Within r2SCAN, Ba3H (barium hydride) (#182) is found to have a formation energy of -0.2 eV/atom.